Compound & Symmetry & Method & Volume [Å³/atom] \\
\hline
In$_2$WZr$_3$C$_2$ & No. 156 & r²SCAN & 17.3 \\